Simulation summary

NaAsS2 (R-3m, No. 166) (under an applied pressure of 4.5 GPa) was studied in MACE-MPA-0 (machine-learned potential), where its c44 equals 42.43 GPa.
rock-salt GdAs was studied in DFT-PBEsol, where its electronic DOS in a window of about ±0.2 eV centered on the Fermi energy equals 0.105 states/eV per atom, its spin polarization around the Fermi energy equals 34.69 % and its largest single-site spin moment (m_max) equals 6.796 Bohr magnetons.
Within DFT-PBE, ScBiTi2O6 (R3, No. 146) is found to have a volume per atom of 11.9 Å^3/atom.
Within DFT-r2SCAN, Ti4C3N (Pm-3m, No. 221) (+3% [001] uniaxial strain) is found to have a volume per atom of 10.1 Å^3/atom.
Within PBE+U, BaNb2V2O11 (R-3m, No. 166) is found to have a magnetic moment per atom of 0.00 Bohr magnetons per atom.
TiSnS4 (P-3m1, No. 164) was studied in PBE+D3(BJ), where its volume per atom equals 20.4 Å^3/atom.
Within DFT-HSE06, ordered Sn0.5Ge0.25Si0.25 (P-4m2, No. 115) (under an applied pressure of 3 GPa) is found to have a calculated lowest direct bandgap of 0.939 eV.
SnPtS4 (P2/m, No. 10) (-1% equibiaxial strain in (100)) was studied in PBE0@PBE, where its calculated lowest direct bandgap equals 2.474 eV.